{"formula": "TiPtGe2", "sg": "Pmn21", "xc": "PET-MAD-S 1.6 (machine-learned potential)", "V/N [Å3/atom]": 16.7}
{"formula": "Pt2Mo-type Ni2V", "case": "(001) surface, 7.5 Å thick film", "xc": "DFT (LDA)", "remark": "doubtful: it includes the strain energy of another functional's geometry", "surface energy per unit area [J/m^2]": 3.30}